DFT results

| formula | symmetry | theory | result |
|---|---|---|---|
| NaPd2PtSi2 | Imm2 | DFT-r2SCAN | nearest neighbours (Pd–Si) 2.39 Å; nearest neighbours (Pt–Si) 2.44 Å; nearest neighbours (Na–Pd) 3.06 Å; nearest neighbours (Na–Si) 3.06 Å |
| Ba2Au2Sn | Immm | DFT-r2SCAN | nearest neighbours (Au–Au) 2.88 Å; nearest neighbours (Au–Sn) 3.04 Å; nearest neighbours (Ba–Au) 3.38 Å |
| Cl6MoNaTl | P-31c, no. 163 | r²SCAN+U+rVV10 | nearest neighbours (Mo–Cl) 2.40 Å; nearest neighbours (Na–Cl) 2.77 Å; nearest neighbours (Tl–Cl) 3.12 Å |
| Ba20O48RhRu11 | Pm, no. 6 | DFT-r2SCAN | nearest neighbours (Ru–O) 1.85 Å; nearest neighbours (Rh–O) 2.02 Å; nearest neighbours (Ba–O) 2.51 Å |
| AlFeO3 | R-3, no. 148 | r²SCAN+U | nearest neighbours (Al–O) 1.87 Å; nearest neighbours (Fe–O) 1.95 Å |
| B2LaRhRu2 | Cmmm, no. 65 | DFT-r2SCAN | nearest neighbours (Ru–B) 2.19 Å; nearest neighbours (Rh–B) 2.24 Å; nearest neighbours (La–La) 3.01 Å |
| Au2Br6Tc | C2/c, no. 15 | r²SCAN+rVV10 | nearest neighbours (Tc–Br) 2.41 Å; nearest neighbours (Au–Br) 2.44 Å |
| cobalt(II) carbonate (CoCO3) | Pnma, no. 62 | r²SCAN+U | nearest neighbours (C–O) 1.27 Å; nearest neighbours (Co–O) 2.07 Å |
| Co2FeGd2 | Immm, no. 71 | DFT-r2SCAN | nearest neighbours (Fe–Co) 2.41 Å; nearest neighbours (Gd–Co) 2.93 Å |
| CoMnTi4 | P4/mmm, no. 123 | DFT-r2SCAN | nearest neighbours (Ti–Co) 2.58 Å; nearest neighbours (Ti–Mn) 2.79 Å |
| Bi2TiZr3 | Immm, no. 71 | DFT-r2SCAN | nearest neighbours (Zr–Ti) 2.95 Å; nearest neighbours (Ti–Bi) 2.96 Å; nearest neighbours (Zr–Bi) 3.00 Å |
| ZrNb3Ru4 | Pmmm | DFT-r2SCAN | nearest neighbours (Nb–Ru) 2.71 Å; nearest neighbours (Zr–Ru) 2.76 Å |
| C8H7NO4 | P21/c, no. 14 | r²SCAN+rVV10 | nearest neighbours (C–H) 1.08 Å; nearest neighbours (C–O) 1.22 Å; nearest neighbours (O–N) 1.23 Å; nearest neighbours (C–C) 1.39 Å |
| CoNi5 | Amm2 | DFT-r2SCAN | nearest neighbours (Co–Co) 2.45 Å; nearest neighbours (Ni–Ni) 2.45 Å |
| K5AlW6O22 | C2 | DFT-r2SCAN | nearest neighbours (Al–O) 1.74 Å; nearest neighbours (W–O) 1.74 Å; nearest neighbours (K–O) 2.56 Å |
| Al2As4BaSr2 | C2/m, no. 12 | r²SCAN+rVV10 | nearest neighbours (Al–As) 2.39 Å; nearest neighbours (Sr–As) 3.20 Å; nearest neighbours (Ba–As) 3.27 Å |
| Cl6PbRu | C2/m, no. 12 | r²SCAN+rVV10 | nearest neighbours (Ru–Cl) 2.29 Å; nearest neighbours (Pb–Cl) 2.91 Å |
| Ga3Zn2 | P-3m1, no. 164 | DFT-r2SCAN | nearest neighbours (Zn–Ga) 2.62 Å |
| HfNTiZr2 | P4/mmm, no. 123 | DFT-r2SCAN | nearest neighbours (Hf–N) 2.20 Å; nearest neighbours (Zr–N) 2.27 Å; nearest neighbours (Zr–Ti) 3.16 Å |
| GaP3Pt7Sr2 | I-4m2, no. 119 | DFT-r2SCAN | nearest neighbours (Pt–P) 2.35 Å; nearest neighbours (Pt–Ga) 2.79 Å; nearest neighbours (Pt–Pt) 2.79 Å; nearest neighbours (Sr–P) 3.08 Å |
| BaCaLa2Te4 | P2/m, no. 10 | r²SCAN+rVV10 | nearest neighbours (La–Te) 3.21 Å; nearest neighbours (Ca–Te) 3.25 Å; nearest neighbours (Ba–Te) 3.36 Å |
| Fr2SrNb2O7 | C2/m | DFT-r2SCAN | nearest neighbours (Nb–O) 1.85 Å; nearest neighbours (Sr–O) 2.76 Å; nearest neighbours (Fr–O) 2.94 Å |
| Sc2Rh5Ir | Pbam | DFT-r2SCAN | nearest neighbours (Rh–Ir) 2.73 Å; nearest neighbours (Sc–Rh) 2.74 Å |
| Li3Sr3La5O12 | Pm | DFT-r2SCAN | nearest neighbours (Li–O) 1.90 Å; nearest neighbours (La–O) 2.29 Å; nearest neighbours (Sr–O) 2.49 Å |
| Ni8GeAs2 | C2/m | DFT-r2SCAN | nearest neighbours (Ni–As) 2.28 Å; nearest neighbours (Ni–Ge) 2.41 Å |
| Sr3Cr2O8 | P1 | r²SCAN+U | nearest neighbours (Cr–O) 1.68 Å; nearest neighbours (Sr–O) 2.43 Å |
| CaK2O6P2 | C2/m, no. 12 | DFT-r2SCAN | nearest neighbours (P–O) 1.53 Å; nearest neighbours (Ca–O) 2.33 Å; nearest neighbours (K–O) 2.82 Å |
| Sb2Se3TeY6 | C2/m, no. 12 | r²SCAN+rVV10 | nearest neighbours (Y–Se) 2.86 Å; nearest neighbours (Y–Sb) 3.02 Å; nearest neighbours (Y–Te) 3.10 Å |
| C10H10CdCl2N2S2 | C2/c | r²SCAN+rVV10 | nearest neighbours (N–H) 1.03 Å; nearest neighbours (H–C) 1.08 Å; nearest neighbours (N–C) 1.35 Å; nearest neighbours (C–S) 1.72 Å; nearest neighbours (H–Cl) 2.12 Å; nearest neighbours (Cd–Cl) 2.49 Å |
| zinc aluminum selenide (ZnAl2Se4) | I-42m, no. 121 | DFT-r2SCAN | nearest neighbours (Al–Se) 2.41 Å; nearest neighbours (Zn–Se) 2.46 Å |
| C16H17ClN4OS | P-1 | r²SCAN+rVV10 | nearest neighbours (H–N) 1.03 Å; nearest neighbours (C–H) 1.08 Å; nearest neighbours (C–N) 1.16 Å; nearest neighbours (C–O) 1.25 Å; nearest neighbours (C–C) 1.38 Å; nearest neighbours (C–S) 1.69 Å |
| Ag3F8K2 | P4/mmm, no. 123 | DFT-r2SCAN | nearest neighbours (Ag–F) 2.08 Å; nearest neighbours (K–F) 2.85 Å |